First-principles data

According to r2SCAN+rVV10, rhombohedral BiSbSe2Te [R3m] has a volume of 30.0 Å³ per atom.